Computed values

| Compound | Space group | System | Method | Interatomic distance d_C–O from the defect C, averaged over 3 adjacent O atoms [Å] | Total spin magnetic moment [μB] |
|---|---|---|---|---|---|
| α-Al₂O₃ | R3̄c, rhombohedral | pair made of a Ga substitutional on Al and a C substitutional on Al (GaAl–CAl), q = +2, point group C1 | r2SCAN meta-GGA | 1.297 | 1 |